First-principles data

| formula | space group | theory | calculated direct gap Eg,dir [eV] |
|---|---|---|---|
| PbHg3S4 | I-42m | r²SCAN | 1.586 |
| ordered MgS₀.₂₅Se₀.₇₅ | Pm-3m, No. 221 | HSE | 2.801 |